First-principles data

DFT (LDA) predicts that carbon-doped ZrO2 in the polar Pca2_1 phase, C on 3.12% of cation sites (zero stress, single Zr31CO64 SQS, single domain, axis 1 ∥ long axis, axis 3 ∥ P (fluorite reference)) (remark: not checked against measurements) has an elastic stiffness C44 of 79 GPa, an elastic stiffness C55 of 85 GPa and an elastic stiffness C66 of 117 GPa.

DFT (r2SCAN) predicts that interstitial H in monoclinic ZrO2 (P21/c) (charge +1) has an atoms-in-molecules (AIM) charge of one zirconium atom 2.7 Å from the defect's center of 2.67 e, an atoms-in-molecules (AIM) charge of one oxygen atom 2.7 Å from the defect's center of -1.30 e, a Bader charge of one O atom 2.8 Å from the defect center (lower value of the 2 types at that distance) of -1.36 e, a partial charge q from Bader analysis of one O atom 2.8 Å away from the defect center, the higher in signed value of 2 types there of -1.30 e, an atoms-in-molecules (AIM) charge of one zirconium atom 2.9 Å from the defect's center of 2.66 e and an atoms-in-molecules (AIM) charge of one oxygen atom 2.9 Å from the defect's center of -1.36 e.

r2SCAN+rVV10 predicts that acetone adsorbed on bare monoclinic HfO2(-111) (undissociated, 0.76 molecules/nm²) (remark: a bond of the surface opens) has an E_def(surface) of 1.62 eV, an E_def(adsorbate) of 1.88 eV, an interaction energy of the deformed adsorbate and surface of -5.25 eV and a nonlocal vdW term of the adsorption energy of -0.36 eV.

r2SCAN+rVV10 with HSE06 band edges predicts that a Cr_i center in tellurobismuthite (bismuth telluride) (growth conditions chosen to minimise the dopant's formation energy, Cr chemical potential -0.48 eV referenced to the element) (remark: a lower state may be missing; not checked against measurements) has a ΔE_f(q = +3) with the Fermi energy at the VBM of -0.20 eV, a ΔE_f(q = +2) with the Fermi energy at the VBM of -0.04 eV, a ΔE_f(q = +1) with the Fermi energy at the VBM of 0.40 eV and a formation energy with the Fermi level at midgap of 0.81 eV.